At the HSE level, Sn_In in monoclinic InAl7N8 (indium aluminum nitride) (Cm, #8) (ordered phase of the alloy) (remark: this charge state isn't settled) shows a distance from the Sn atom to its nearest neighbour, N (charge +1) of 2.01 Å, a displacement of the Sn atom from the lattice site (charge +1) of 0.01 Å, a distance from the Sn atom to its nearest neighbour, N (charge -1) of 2.11 Å and a displacement of the Sn atom from the lattice site (charge -1) of 0.08 Å. At the DD-RSH-CAM level, Sn_Si in sinoite (N2OSi2) (remark: this charge state isn't settled) shows a distance from the Sn atom to its nearest neighbour, N (charge -4) of 2.17 Å and a displacement of the Sn atom from the lattice site (charge -4) of 1.50 Å.